DFT results

crystal & symmetry & case & functional & result & lab value \\
\hline
InAl3N3Sb & Pm & - & r²SCAN & theoretical density 4.469 g/cm^3; mean nearest-neighbour distance 1.979 Å; cell parameter a 6.320 Å; unit-cell parameter b 3.201 Å; c-axis lattice parameter 6.603 Å; ∠(a, c) of the conventional cell 90.34 deg & - \\
HfZr₂O₃ & P-62c & - & r²SCAN & theoretical density 8.911 g/cm^3; mean nearest-neighbour distance 2.185 Å; cell parameter a 5.255 Å; c-axis lattice parameter 6.373 Å; avg. distance from Zr to its 3 NNs 2.201 Å; avg. distance from Hf to its 3 NNs 2.251 Å & - \\
B2 IrAl & Pm-3m & -1.5% uniaxial strain along [001] & r²SCAN & theoretical density 13.66 g/cm^3; mean nearest-neighbour distance 2.587 Å; shortest Ir nearest-neighbour distance 2.587 Å; maximum first-shell bond length around iridium 2.587 Å; mean lateral strain ε_lat 0.453 % & unstrained IrAl (Pm-3m): density = 13.709 g/cm³ (X-ray) \\
K₃CuO₂ & Ibam & - & HSE06 & theoretical density 2.897 g/cm^3; mean nearest-neighbour distance 2.242 Å; cell parameter a 5.955 Å; unit-cell parameter b 11.57 Å; c-axis lattice parameter 7.082 Å; mean bond length between the Cu site and its 2 nearest neighbours 1.847 Å & - \\
Zn₂Si₂As₃P & C2 & - & r²SCAN & theoretical density 4.420 g/cm^3; mean nearest-neighbour distance 2.329 Å; cell parameter a 12.11 Å; unit-cell parameter b 5.557 Å; c-axis lattice parameter 5.538 Å; ∠(a, c) of the conventional cell 116.9 deg & - \\
TiS2 & P42/mnm & - & r²SCAN & theoretical density 3.158 g/cm^3; mean nearest-neighbour distance 2.369 Å; cell parameter a 5.865 Å; c-axis lattice parameter 3.424 Å; mean bond length between the S site and its 3 nearest neighbours 2.416 Å & TiS2 (P-3m1): density = 3.22 g/cm³ (293 K) \\
CsCl-type cadmium oxide & - & - & r²SCAN & theoretical density 8.745 g/cm^3; mean nearest-neighbour distance 2.511 Å; cell parameter a 2.900 Å; shortest interatomic distance involving Cd 2.511 Å & CdO (Fm-3m): density = 8.15 g/cm³ (293 K, crystalline) \\
V3N & P6322 & - & PBEsol & theoretical density 6.207 g/cm^3; mean nearest-neighbour distance 1.947 Å; cell parameter a 4.777 Å; c-axis lattice parameter 4.516 Å; mean bond length between the V site and its 2 nearest neighbours 1.947 Å & V3N (phase not stated): density = 5.987 g/cm³ (X-ray density) \\